Calculations on Hf₂WTiO₈ (010) (Cmm2, No. 35) (10.1 Å film) with r²SCAN yield a vacuum work function of 3.91 eV.
Calculations on LaCo₂Ga₅ (100) (Immm, No. 71) (9.9 Å film) with PBEsol yield a vacuum work function of 4.29 eV.
Calculations on Sc₃Pt₂Sn₃ (10-10) (P-62m, No. 189) (12.8 Å film) with WC yield a vacuum work function of 3.87 eV.
Calculations on Ru₂PtAg (11-20) (R3m, No. 160) (8.1 Å film) with r²SCAN+SOC yield a vacuum work function of 4.56 eV.
Calculations on the (10-10) surface of Ti3Mo3Al2 (R32) (10.2 Å film) with HISS yield a vacuum work function of 3.93 eV.
Calculations on PdCuZnAl (110) (F-43m, No. 216) (10.6 Å film) with rev-vdW-DF2 yield a vacuum work function of 4.95 eV.
With r²SCAN+SOC, we obtain for LaCu₂ (110) (I4₁/amd, No. 141) (12.7 Å film) a vacuum work function of 3.11 eV.
Calculations on a slab model of the (001) surface of YbPdZn (about 8 Å thick, with Ce for the outermost Yb) with TM yield a vacuum work function of 2.75 eV.
Calculations on HfCrP (001) (Pnma, No. 62) (11.2 Å film) with r²SCAN (remark: doubtful) yield a vacuum work function of 3.98 eV.
With r²SCAN, we obtain for TaNb₂Si₂ (100) (P4/mbm, No. 127) (10.0 Å film) a vacuum work function of 4.30 eV.
With HSE06+D3(BJ), we obtain for a two-dimensional (2D) nanosheet of Ta₂W₃S₁₀ (Cm, No. 8) (2 layers) a vacuum work function of 5.99 eV.
With GAM, we obtain for the (100) surface of WMo2O6 (P42/mnm) (7.4 Å film) a vacuum work function of 6.02 eV.
Calculations on La₂AuAl₆Ge₄ (10-11) (R-3m, No. 166) (7.3 Å film) with r²SCAN yield a vacuum work function of 3.46 eV.
With PBEsol, we obtain for the (110) surface of Fe2Ni3Cu (P4/mmm) (7.0 Å film) a vacuum work function of 4.78 eV.
With LDA, we obtain for LiUN₂ (001) (I4₁/amd, No. 141) (8.3 Å film) a vacuum work function of 2.30 eV.
Calculations on RuPdP (110) (F-43m, No. 216) (7.8 Å film) with r²SCAN yield a vacuum work function of 4.72 eV.
Calculations on the (110) surface of V5Mo4Rh (P4/mmm) (6.4 Å film) with PBEsol yield a vacuum work function of 4.81 eV.
With r²SCAN, we obtain for Pd₂CuSn₄ (10-11) (R-3m, No. 166) (3.7 Å film) a vacuum work function of 4.41 eV.
With MGGAC, we obtain for SrPtAl₂ (11-20) (R-3m, No. 166) (6.5 Å film) a vacuum work function of 3.77 eV.
Calculations on Zr₆RuIn (10-10) (R-3, No. 148) (9.3 Å film) with PBEsol yield a vacuum work function of 3.62 eV.
With HSE06, we obtain for the (11-20) surface of Zr2NiP2 (P63/mmc) (3.7 Å film) a vacuum work function of 4.01 eV.
Calculations on the (010) surface of Pd3AgTe (P21/m) (7.1 Å film) with r²SCAN yield a vacuum work function of 4.78 eV.
With PBEsol, we obtain for Ba₂As (110) (Fm-3m, No. 225) (13.6 Å film) a vacuum work function of 2.40 eV.
Calculations on the (10-10) surface of NiSn3 (P63/m) (12.2 Å film) with HSE06 yield a vacuum work function of 4.26 eV.
With r²SCAN, we obtain for NbAu₄Ag (110) (P4/mmm, No. 123) (4.1 Å film) (remark: doubtful) a vacuum work function of 4.66 eV.
Calculations on the (110) surface of ScRhCuAl (F-43m) (6.5 Å film) with SG4 yield a vacuum work function of 3.94 eV.
With EV93, we obtain for Nb₆WRh (100) (I4/mmm, No. 139) (11.4 Å film) a vacuum work function of 3.83 eV.
With WC, we obtain for the (100) surface of BaAg2Al2 (P4/nmm) (6.9 Å film) a vacuum work function of 2.73 eV.
With PBEsol, we obtain for the (010) surface of Hf2CrN3 (Immm) (8.9 Å film) a vacuum work function of 2.79 eV.
With HSE06, we obtain for HfAgCuIn (110) (F-43m, No. 216) (9.2 Å film) a vacuum work function of 4.59 eV.
With r²SCAN+rVV10, we obtain for Mg₄PdAl (100) (I422, No. 97) (16.8 Å film) a vacuum work function of 3.62 eV.
Calculations on ScIrSn (10-10) (P-62m, No. 189) (19.5 Å film) with r²SCAN yield a vacuum work function of 4.10 eV.